{"compound": "SrZrO₃ perovskite (2 Ga_Zr + 1 O vacancy per 8 f.u.)", "system": "lowest-energy configuration found, zero stress, Amm2, pseudocubic axes a ≤ b ≤ c, single domain at 0 K, clamped strain", "method": "PBEsol", "remark": "the same calculation in r2SCAN+rVV10 missed its lab check; the cell is polar, so this may be a frozen ferroelectric's response; its symmetry isn't settled", "smallest principal value of the zero-frequency dielectric tensor": 24.9, "middle eigenvalue of the static dielectric tensor": 37.2, "highest principal value of the static permittivity tensor": 49.3}
{"compound": "BaTiO₃ (perovskite, 8 f.u. cell, 2 Ca in place of Ba, 2 Hf in place of Ti)", "system": "one quasi-random cell, stress-free, space group Cm, pseudocubic axes a ≤ b ≤ c, single domain at 0 K and fixed strain", "method": "r2SCAN+rVV10 with PBEsol's Born charges and ε∞", "remark": "this method missed its lab check; functionals disagree over twofold along one direction; the cell is polar, so this may be a frozen ferroelectric's response", "smallest principal value of the zero-frequency dielectric tensor": 23.6, "middle eigenvalue of the static dielectric tensor": 59.8, "highest principal value of the static permittivity tensor": 62.7}
{"compound": "perovskite-phase SrZrO₃ with 1 yttrium substituted for zirconium and 1 hydrogen interstitial for every 8 formula units", "system": "lowest-energy configuration found, zero stress, space group P1, pseudocubic axes a ≤ b ≤ c, single-domain response at 0 K and constant strain", "method": "PBEsol", "remark": "the same calculation in r2SCAN+rVV10 missed its lab check; the cell is polar, so this may be a frozen ferroelectric's response", "smallest principal value of the zero-frequency dielectric tensor": 31.2, "middle eigenvalue of the static dielectric tensor": 36.9, "highest principal value of the static permittivity tensor": 42.1}
{"compound": "SrTiO₃ (perovskite, 8 f.u. cell, 6 Ba in place of Sr, 6 Hf in place of Ti)", "system": "one quasi-random cell, stress-free, space group Cm, pseudocubic axes a ≤ b ≤ c, single domain at 0 K and fixed strain", "method": "PBEsol", "remark": "the same calculation in r2SCAN+rVV10 missed its lab check; the cell is polar, so this may be a frozen ferroelectric's response; omits the quantum motion that keeps real SrTiO3 non-polar", "smallest principal value of the zero-frequency dielectric tensor": 39.6, "middle eigenvalue of the static dielectric tensor": 62.1, "highest principal value of the static permittivity tensor": 69.9}
{"compound": "perovskite BaTiO3 with 4 La for Ba and 4 Ga for Ti in 8 formula units", "system": "one quasi-random cell, stress-free, space group Cc, pseudocubic axes a ≤ b ≤ c, single domain at 0 K and fixed strain", "method": "PBEsol", "remark": "the same calculation in r2SCAN+rVV10 missed its lab check; the cell is polar, so this may be a frozen ferroelectric's response", "smallest principal value of the zero-frequency dielectric tensor": 58.4, "middle eigenvalue of the static dielectric tensor": 80.0, "highest principal value of the static permittivity tensor": 91.0}
{"compound": "(Nd, Ta) co-doped rutile TiO₂ with 1 Nd and 1 Ta on Ti sites in 16 formula units", "system": "lowest-energy ordering found, stress-free Cm structure, ideal rutile setting with a ≤ b, clamped single-domain response at 0 K", "method": "PBEsol", "remark": "the same calculation in r2SCAN+rVV10 missed its lab check; the rutile cell is partly reconstructed; the rutile cell can't hold a distortion that may lower it; the cell is polar, so this may be a frozen ferroelectric's response; undoped rutile TiO2 comes out much too soft", "smallest principal value of the zero-frequency dielectric tensor": 122, "middle eigenvalue of the static dielectric tensor": 184, "highest principal value of the static permittivity tensor": 270}